[r²SCAN+rVV10] (101) surface of α-cristobalite SiO2 with 4.9 Q³ silanols per nm², reaction O-SiHCl2* + NH3 → O-SiCl2(NH2)* + H2 (co-reactant's ligand exchange; following O-H* + SiHCl3 → O-SiHCl2* + HCl; the grafted Si is bonded to one O of the surface), 1.63 nm² cell (remark: this method missed its lab check on barriers): barrier height ΔE‡ referenced to the adsorbed reactant state = 1.44 eV, TS energy relative to isolated reactants = 0.69 eV, reverse barrier from the adsorbed products = 1.55 eV
[RPBE//r²SCAN+rVV10] H-terminated Si(111), reaction SnCl2(g) + H* → SnHCl2* (insertion in a surface bond) at a surface Si atom, 1.15 nm² cell (remark: not checked against measurements): barrier height ΔE‡ referenced to the adsorbed reactant state = 1.65 eV, TS energy relative to isolated reactants = 1.71 eV, reverse barrier height = 1.31 eV, overall ΔE‡ (greatest rise from any state to any that follows it) = 1.71 eV
[ωB97M-V//r²SCAN+rVV10] Cl-covered Ge(110), reaction PH3(g) + Cl* → PH2* + HCl(g) (exchange with a surface group; the two bonds swap partners) at a surface Ge atom, 1.36 nm² cell (remark: not checked against measurements; includes the strain of a crowded layer): forward reaction barrier from the adsorbed state = 2.22 eV, ETS relative to separated reactants = 2.02 eV, reverse barrier from the adsorbed products = 2.20 eV, overall energy barrier including desorption (largest rise from any state to a later one) = 2.22 eV
[HSE06-D3(BJ)//r²SCAN+rVV10 with a CCSD(T) cluster correction] β-Si3N4(0001) with 6.0 NH2 and 6.0 NH per nm², etch step (*N)2(*NH)Si(OH) + H2O(g) + NH3(g) → (*N)2Si(OH)2···*NH2 + NH3(g) (H2O adding across the Si-N back bond (to *NH), with NH3 as the proton's relay), 1.50 nm² cell (remark: r2SCAN+rVV10 missed its lab check on barriers; a higher saddle may lie on the way; a lower path may exist; the saddle covers only a later part of the step): ΔE‡ relative to the adsorbed reactants = 2.81 eV, TS energy relative to isolated reactants = 1.96 eV